| Formula | Space group | Functional | Result |
|---|---|---|---|
| BaPd2Au | R-3m | r2SCAN | ε2 at 0.5 eV excluding the intraband (Drude) term 32; ε2 at 0.75 eV excluding the intraband (Drude) term 21; ε2 at 1 eV excluding the intraband (Drude) term 14; ε2 at 1.25 eV excluding the intraband (Drude) term 24; ε2 at 1.5 eV excluding the intraband (Drude) term 24; ε2 at 2 eV excluding the intraband (Drude) term 19 |
| PuIn3 | Pm-3m | r2SCAN | ε2 at 3 eV excluding the intraband (Drude) term 11; ε2 at 5 eV excluding the intraband (Drude) term 8.5 |
| Mg4Au | I4/m | r2SCAN | ε2 at 0.5 eV excluding the intraband (Drude) term 83; ε2 at 0.75 eV excluding the intraband (Drude) term 101; ε2 at 1 eV excluding the intraband (Drude) term 56; ε2 at 1.25 eV excluding the intraband (Drude) term 38; ε2 at 1.5 eV excluding the intraband (Drude) term 30; ε2 at 2 eV excluding the intraband (Drude) term 18 |
| La4Ni3Ga | Pmm2 | r2SCAN | ε2 at 3 eV excluding the intraband (Drude) term 11; ε2 at 5 eV excluding the intraband (Drude) term 5.5 |
| Ca3Rh7B2 | R-3m | r2SCAN | ε2 at 0.5 eV excluding the intraband (Drude) term 109; ε2 at 0.75 eV excluding the intraband (Drude) term 86; ε2 at 1 eV excluding the intraband (Drude) term 45; ε2 at 1.25 eV excluding the intraband (Drude) term 39; ε2 at 1.5 eV excluding the intraband (Drude) term 28; ε2 at 2 eV excluding the intraband (Drude) term 16 |
| Pd7InP2 | I4/mmm | r2SCAN | ε2 at 3 eV excluding the intraband (Drude) term 11; ε2 at 5 eV excluding the intraband (Drude) term 7.0 |
| Ca2Ag15In2 | R-3m | r2SCAN | ε2 at 3 eV excluding the intraband (Drude) term 2.9; ε2 at 5 eV excluding the intraband (Drude) term 3.7 |
| YTiGa | P4/nmm | r2SCAN | ε2 at 3 eV excluding the intraband (Drude) term 12; ε2 at 5 eV excluding the intraband (Drude) term 6.5 |
| Hf3N2 | P-3m1 | r2SCAN | ε2 at 0.5 eV excluding the intraband (Drude) term 31; ε2 at 0.75 eV excluding the intraband (Drude) term 28; ε2 at 1 eV excluding the intraband (Drude) term 37; ε2 at 1.25 eV excluding the intraband (Drude) term 27; ε2 at 1.5 eV excluding the intraband (Drude) term 22; ε2 at 2 eV excluding the intraband (Drude) term 16 |
| Sr2AuGaP | P21/m | r2SCAN+rVV10 | ε2 at 0.5 eV excluding the intraband (Drude) term 15; ε2 at 0.75 eV excluding the intraband (Drude) term 13; ε2 at 1 eV excluding the intraband (Drude) term 10; ε2 at 1.25 eV excluding the intraband (Drude) term 8.6; ε2 at 1.5 eV excluding the intraband (Drude) term 8.0; ε2 at 2 eV excluding the intraband (Drude) term 6.3 |
| YSc2SnN | P4/mmm | r2SCAN | ε2 at 0.5 eV excluding the intraband (Drude) term 1.3; ε2 at 0.75 eV excluding the intraband (Drude) term 10; ε2 at 1 eV excluding the intraband (Drude) term 24; ε2 at 1.25 eV excluding the intraband (Drude) term 25; ε2 at 1.5 eV excluding the intraband (Drude) term 20; ε2 at 2 eV excluding the intraband (Drude) term 7.8 |
| Sc3Co2NiSn3 | P-62m | r2SCAN | ε2 at 3 eV excluding the intraband (Drude) term 17; ε2 at 5 eV excluding the intraband (Drude) term 8.9 |
| Zr3Rh2Pd | Cmmm | r2SCAN | ε2 at 0.5 eV excluding the intraband (Drude) term 82; ε2 at 0.75 eV excluding the intraband (Drude) term 36; ε2 at 1 eV excluding the intraband (Drude) term 25; ε2 at 1.25 eV excluding the intraband (Drude) term 20; ε2 at 1.5 eV excluding the intraband (Drude) term 14; ε2 at 2 eV excluding the intraband (Drude) term 9.5 |
| Ti2Ru5GaB2 | P4/mbm | r2SCAN | ε2 at 3 eV excluding the intraband (Drude) term 26; ε2 at 5 eV excluding the intraband (Drude) term 11 |
| Cu2PdSe4 | Imma | r2SCAN | ε2 at 3 eV excluding the intraband (Drude) term 6.3; ε2 at 5 eV excluding the intraband (Drude) term 3.1 |
| Y3NiIn5 | P-62m | r2SCAN | ε2 at 3 eV excluding the intraband (Drude) term 20; ε2 at 5 eV excluding the intraband (Drude) term 7.6 |